Simulation summary

1. hexagonal CaCuB in P-6m2, no. 187: HSE06 (remark: doubtful) mean carrier speed at the Fermi energy 6.275 10⁵ m/s
2. CsBaAs in P4/nmm: LMBJ theoretical bandgap 1.77 eV
3. tetragonal strontium hafnate, (100) in-plane biaxial strain of +4.5%: r2SCAN (remark: doubtful: two programs disagree under PBEsol) static dielectric constant 85.5 [experiment: unstrained SrHfO3 (Pnma): static permittivity = 28 (single crystal)]
4. monoclinic ordered Sc0.25Ga0.25Al0.5N in Pm, no. 6: PBEsol lowest zone-centre optic mode frequency (negative when imaginary) 159.8 cm⁻¹, mean high-frequency relative permittivity 5.567, zero-frequency electronic refractive index (directional average) 2.359
5. tetragonal ordered ZnS0.4Se0.6 in I-4m2, no. 119: r2SCAN formation energy per atom -0.90 eV per atom
6. trigonal Ni2AuSn2 in P3m1, no. 156, at 6 GPa: PBEsol lowest zone-centre optic mode frequency (negative when imaginary) 76.91 cm⁻¹
7. monoclinic ordered PtSSe0.5Te0.5 in Pm, no. 6, [010]–[100] shear strain: +1.5%: LAK theoretical bandgap 0.00 eV
8. Sc2SeTe2 in R-3m, +2.25% shear strain between [1-100] and [11-20]: r²SCAN+rVV10 E(ε) − E(0) 1.468 meV per atom, τ 0.761 GPa
9. hexagonal ordered Zr0.5Ti0.5As in P-6m2, no. 187: PET-OMat-S (machine-learned potential) elastic modulus C44 106.7 GPa, Poisson's ratio (Voigt–Reuss–Hill average) 0.265, longitudinal wave velocity of the polycrystalline aggregate 5.701 km s⁻¹, transverse acoustic velocity vT in polycrystalline form 3.222 km s⁻¹, Debye temperature (elastic) 399.7 K
10. monoclinic Ga2SeTeS in Cc, no. 9: PBEsol (remark: doubtful) static dielectric constant 12.5
11. trigonal ordered W0.5Mo0.5SiC2 in P3m1, no. 156: RPA@r²SCAN formation energy per atom 0.20 eV per atom
12. hexagonal Ba2Zn3Si in P-6m2, no. 187: PET-OMAD-S (machine-learned potential) lowest zone-centre optic mode frequency (negative when imaginary) 61.05 cm⁻¹